Calculated properties

According to HISS, the (010) surface of La2CoPtGe4 (space group Amm2) (10.7 Å film) (remark: doubtful: it includes the strain energy of another functional's geometry) has a γ_surf of 1.41 J/m2.
At the r2SCAN+SOC level, the (100) surface plane of SrLaSi₃ (strontium lanthanum silicide) (space group Cmcm) (9.0 Å film) (remark: doubtful: it includes the strain energy of another functional's geometry) shows a γ_surf of 1.10 J/m2.
At the PBEsol level, the (001) surface plane of Mg-Pt-Pd compound Mg₃PtPd (space group Cmcm) (9.1 Å film) shows a γ_surf of 1.17 J/m2.
According to PBEsol, the (010) surface plane of Tl₂HfSe₃ (thallium hafnium selenide) (space group P2₁/m) (4.0 Å film) has a γ_surf of 0.29 J/m2.
At the r2SCAN+D3(BJ)-ATM+SOC level, the (100) surface plane of Y-In-Ga compound Y₆In₅Ga (space group Cmmm) (7.8 Å film) (remark: doubtful: it includes the strain energy of another functional's geometry) shows a γ_surf of 1.11 J/m2.
According to SevenNet-l3i5 (machine-learned potential), the (11-20) surface of Au2AgZn (space group R-3m) (5.8 Å film) has a γ_surf of 0.83 J/m2.
At the rev-vdW-DF2 level, the (101̄0) surface plane of Ti-Ta-Nb compound TiTa₆Nb₂ (space group P3̄m1) (8.0 Å film) (remark: doubtful: it includes the strain energy of another functional's geometry) shows a γ_surf of 2.80 J/m2.
According to r2SCAN+rVV10, the (100) surface plane of LaFeCoB₂ (lanthanum iron cobalt boride) (space group I4̄m2) (5.4 Å film) has a γ_surf of 2.73 J/m2.
At the r2SCAN level, the (100) surface plane of Ta-W-Mo compound Ta₃W₃Mo₂ (space group Immm) (8.0 Å film) shows a γ_surf of 3.81 J/m2.
According to HSE06, the (11-20) surface of Mg2HgZn2Se5 (space group R3m) (6.2 Å film) has a γ_surf of 0.37 J/m2.
According to r2SCAN+D3(BJ)-ATM, the (010) surface plane of Ag₂Se (silver selenide) (space group Pnma) (9.6 Å film) has a γ_surf of 0.39 J/m2.
According to HSE06, the (010) surface plane of RbVCl₆ (rubidium vanadium chloride) (space group C2/m) (13.8 Å film) (remark: doubtful: it includes the strain energy of another functional's geometry) has a γ_surf of 0.01 J/m2.